Calculated properties

Formula  Space group  System  Theory  Remark  Result
hydroxylated (101) face of α-cristobalite SiO₂ with 4.9 OH nm⁻² present as single silanols  -  band of the antisymmetric C-H stretch of CH3 bonded to Si (6 modes per cell) at the reacting site after the step O-H* + SiMe3(NMe2) → O-SiMe3* + HNMe2, 1.6 nm² surface cell  r2SCAN+rVV10  not checked against measurements; the product may have lower forms  absolute IR intensity A per cell (E-field perpendicular to the surface) 17 km/mol
C on O's site with added H near the interface of amorphous Al2O3 on amorphous InGa3Zn2O8  -  1.0 Å into the amorphous InGa3Zn2O8 from interface 1  TASK  one site in one model; the glass itself may hold the carrier; the passivant doesn't stay bonded at the defect; includes a wider rearrangement of the stack; an unsure charge correction; its depth differs with its charge; the same calculation in HSE06 missed its lab check  Fermi level above the amorphous InGa₃Zn₂O₈ VBM at which charge states +7 and -1 have equal formation energy 1.88 eV
ordered Hf₀.₅Zr₀.₅O₂  Pc  N at an interstitial site, total magnetization (μB): 1 for q = -2, 0 for q = -3  hybrid DFT (HSE06)  one charge is never the lowest (negative U); the same atoms are lower as another defect  mass-weighted lattice relaxation ΔQ between the -2 and -3 charge states 3.51 amu^½ Å; max. atomic displacement, -2/-3 0.17 Å
hfac ligand loss from Rh(hfac)(CO)* to give Rh(CO)* and hfac* on Rh(100)  -  hfac: hexafluoroacetylacetonate  harmonic transition-state theory on RPBE//rev-vdW-DF2  -  log₁₀ of the forward rate constant kf (s⁻¹) at 200 °C 1.8; log₁₀ of the forward rate constant kf (s⁻¹) at 300 °C 3.7; log₁₀ of the forward rate constant kf (s⁻¹) at 400 °C 5.1; common logarithm of the rate constant of the back reaction in s⁻¹ per site, at 300 °C and unit coverages 5.9
amorphous In-Ga-Zn oxide (In:Ga:Zn = 1:4:1)  -  H atom (neighbours Ga at 1.74 Å (which has 3 O), Ga at 1.76 Å (3 O); nearest O at 2.68 and 2.69 Å) at an O vacancy holding one H (charge +1; as H on metal; the missing O was bonded to 1 In and 2 Ga; nearest metals Ga at 1.8 Å, Ga at 1.9 Å, In at 2.4 Å, Ga at 3.2 Å and Ga at 3.5 Å)  LAK on r2SCAN geometries  such values missed their lab check, which had only other elements; a learned potential made the glass  C_Q(²H) 0.067 MHz; EFG asymmetry parameter η 0.39
the gas-phase dissociative ionization e⁻ + MgH(NiPr2) → Mg(NiPr2)⁺ (rearranged) + H + 2 e⁻  -  -  PBE0-D3(BJ)//ωB97X-D3(BJ)  not checked against measurements  thermochemical reaction threshold ΔE(0 K) 9.34 eV
gas-phase electron–TeCl(NiPr₂) collision process yielding the Te(NiPr₂)⁺ fragment ion, a neutral Cl atom and 2 free electrons  -  -  ωB97M-V//ωB97X-D3(BJ)  not checked against measurements; a ground state's spin is unsure; spin-contaminated  thermochemical reaction threshold ΔE(0 K) 9.91 eV
InP  F-43m  ordered alloy with B on 1 of 8 In sites, neutral In7BP8 cell of symmetry F-43m, in shear on (111) along [11-2], other stresses relaxed  RPBE  not checked against measurements; earlier instabilities weren't tested  solute-induced relative change in the ideal shear strength (ISS) of the host -12.3 %
cubic SiC  F4̄3m  interstitial B at the core of the pure-edge Lomer dislocation with Si core atoms, Burgers vector 1/2⟨110⟩, line along ⟨110⟩, glide plane (001), core structure: 5/7 ring, one defect per 12.3 Å of line  HSE06 on r2SCAN geometries  not checked against measurements; the crystal between the cell's cores is strongly sheared  thermodynamically stable defect charge state at the core, midgap Fermi level 1 e; equilibrium charge state q in the bulk for EF = E_VBM + Eg/2 3 e; charge transition level ε(+1/0) at the dislocation core, relative to the bulk VBM 1.83 eV; ε(+3/+2) − E_VBM in the bulk 1.39 eV; ε(+2/+1) − E_VBM in the bulk 1.58 eV
Si(SiH₃)₃-H + H₂O₂ reaction (aqueous Si-H oxidation, cluster model of Si)  -  stepwise oxidative pathway, 1 M etchant, 4 added explicit waters  r2SCAN-D4/SMD//B3LYP-D4  this method missed its lab check; the change with temperature is unreliable  decadic logarithm of the Eyring–Polanyi rate per bond in s⁻¹ at 80 °C with etchant at 1 mol dm⁻³ -3.8
Ru(0001), with a quarter layer of O in hcp hollows (2×2)  -  C atom (in CH3ClSi; bonded to 3 H and Si) of reacted SiMeCl3 (split into CH3ClSi (on O and Ru) and 2 × Cl (on Ru)), coverage 0.99 per nm²  RPBE ΔSCF on r2SCAN+rVV10 geometries  its lab check passed, but had no case like this; other products may be lower  binding energy of the C 1s photoemission line (zero at the Fermi level, calibrated using one measured line) 283.83 eV
the gas-phase dissociative electron attachment e⁻ + Cu(MeCp)2 → Cu(MeCp) + MeCp⁻  -  -  ωB97M-V//ωB97X-D3(BJ)  not checked against measurements  thermochemical reaction threshold ΔE(0 K) 0.37 eV
HfF₄(1̄11)  -  reaction Hf* + F* + SiCl4(g) → HfCl* + SiFCl3(g) at a top Hf atom (originally bonded to 6 F), 1.78 nm² supercell  RPBE//r2SCAN+rVV10  not checked against measurements  reaction energy of the ligand's uptake -0.16 eV
a single Sb adatom on bare Si(100), with buckled dimers (p(2×2))  -  -  r2SCAN+rVV10  may depend on the cell and k-mesh  shortest distance to an Si atom at the transition state of the lowest-barrier hop 2.78 Å; transition-state height above the clean surface's topmost atom, for the lowest-barrier hop 1.41 Å; Bader partial charge at the lowest-barrier hop's transition state 0.20 e; adatom spin moment magnitude (Hirshfeld) at the lowest-barrier hopping saddle point 0.00 Bohr magnetons
β-Si3N4(0001) with 6.0 NH2 and 6.0 NH per nm²  -  reaction N-H* + SiH3Cl → N-SiH3* + HCl (first ligand exchange), 1.50 nm² cell  r2SCAN+rVV10  -  zero-point correction to the activation barrier (from an intermediate) -0.09 eV; ZPE correction to the TS energy (relative to separated reactants) -0.04 eV; ZPE correction to E_ads (before reaction) 0.06 eV; ΔZPE (separated reactants → separated products) -0.11 eV
HfSiO4  I41/amd  Al on Si's site next to Ti on Hf's site, in its lowest form at each charge  HSEsol  not checked against measurements  relaxation volume (charge state -1, electron reservoir at the VBM) -1.9 Å³; relaxation volume (charge state -1, electron reservoir at the CBM) -5.5 Å³; dΔE_f/dε for (001) in-plane biaxial strain (positive in tension), q = -1, εF = 0 at the VBM 132 meV/%; strain derivative of the defect formation energy for uniaxial stress along [100] (tensile strain positive), charge state -1, EF at the VBM, minimum over defect orientations 59 meV/%; maximum strain derivative of the defect formation energy over orientations, uniaxial tension along [100], charge state -1, Fermi level at the VBM 65 meV/%
interstitial Zr inside the layer in free-standing monolayer ZrNCl (β)  -  -  r2SCAN+rVV10 + SOC  the same atoms are lower as another defect; such values missed their lab check  charge-state transition level (0/1+) referenced to the VBM 1.64 eV; donor ionization energy (0/1+) 0.55 eV; absolute (+1/0) transition level (vacuum level = 0) -5.30 eV
anatase TiO2  I41/amd  N on O's site, net spin 1 μB at charge +2 and 0 μB at charge +1, in a metastable form at charge +1  DD-r2SCAN  one charge is never the lowest (negative U); it has rearranged away from the named sites; a lower electronic state was found; such values missed their lab check  optical ionization energy (vertical) for electron detrapping from charge +1 2.32 eV
reaction Al(C2H5)(acac)* → Al(acac)* + C2H5* on Al/Ru-terminated RuAl(110)  -  acac: acetylacetonate  harmonic transition-state theory on r2SCAN+rVV10//rev-vdW-DF2  the same calculation in rev-vdW-DF2 missed its lab check on barriers; the slab's lower magnetic state isn't used  log₁₀ of the forward rate constant kf (s⁻¹) at 200 °C 7.7; log₁₀ of the forward rate constant kf (s⁻¹) at 300 °C 9.0; log₁₀ of the forward rate constant kf (s⁻¹) at 400 °C 9.9; common logarithm of the rate constant of the back reaction in s⁻¹ per site, at 300 °C and unit coverages 9.8
amorphous In-Zn-O with In:Zn = 1:3  -  Zn atom (bonded to 4 O; 3.58 Å from the defect) at an O vacancy with one H 2.2 Å away (charge -1; as H on metal; the missing O was bonded to 1 In and 3 Zn; the metals nearest to the vacant site are Zn at 1.6 Å, In at 1.9 Å, Zn at 2.1 Å, Zn at 2.2 Å and Zn at 3.2 Å)  DFT (r2SCAN)  such values missed their lab check; a learned potential made the glass; the structure isn't a minimum in HSE06; it may ionize in a larger cell; metals trap two of the electrons, and in HSE06 such forms are almost never as stable as charge +1  zinc-67 quadrupolar coupling C_Q 17.5 MHz; EFG asymmetry parameter η 0.38
cubic Cu  Fm3̄m  Cu vacancy adjacent to N at an interstitial site  DFT (r2SCAN)  not checked against measurements  formation energy relative to the most stable N site 0.82 eV
(001)-oriented tetragonal P4mm PbTiO₃ sandwiched between SrO-terminated SrRuO₃(001) (bottom) and Pd(001) (top), with the electrodes shorted  -  slab of 17 cation planes, TiO₂-terminated, cubic perovskite SrRuO₃ and fcc Pd strained to fit the film, sharp single-domain model, P directed toward the bottom interface  r2SCAN+rVV10  not checked against measurements; carriers spilled into the film in r2SCAN+rVV10, so barriers and fields reflect a pinned band edge, not the interface  thickness-direction zero-field polarization of the structure midway through the film 69.3 μC/cm2; D (mid-film) 66.8 μC/cm2
Si vacancy near the SiO₂ interface on both polar faces of 4H-SiC (model 3)  -  0.6 Å into 4H-SiC from interface 1, the Si face (0001) against SiO₂, site bonded to 3 C + 1 O  hybrid DFT (HSE06)  one site in one model; the defect moves or rebonds away from this site; its rebonding leaves an atom further out short of a bond; a broken-symmetry spin state; this method missed its lab check  isotropic C1̄3 hyperfine parameter of the atom with the largest spin population, charge +1 401.1 MHz
AB-type thermal Ir ALD on Ir(100) (A = Ir(cod)(MeCp), B = H₂)  -  doses: 10 Pa for 2 s then 100 Pa for 10 s, with 5 s purges, cod: 1,5-cyclooctadiene  a mean-field microkinetic model on r2SCAN+rVV10//rev-vdW-DF2 (worse than guessing on published processes)  this model missed its lab check; the model has no sink for the precursor's carbon, so any that stays limits growth; no sign that the precursor is stable  atomic layer deposition window, upper temperature (scanned 50–400 °C) 400 °C